Computed values

Calculations on RbCd(CO3)F in No. 188 with r2SCAN yield a clamped-ion permittivity ε_∞ computed with the r2SCAN functional of 2.56.
Calculations on MgS2O7 in Cmcm with r2SCAN yield a clamped-ion permittivity ε_∞ computed with the r2SCAN functional of 2.26.
With r2SCAN, we obtain for scandium bromide (ScBr3) in No. 148 a clamped-ion permittivity ε_∞ computed with the r2SCAN functional of 3.88.
Calculations on Cs2SiH2Br4 in No. 139 with r2SCAN yield a clamped-ion permittivity ε_∞ computed with the r2SCAN functional of 2.74.